Calculated properties

BaRu(SO4)2 (space group C2/m) by HSE06 → E_f -1.69 eV per atom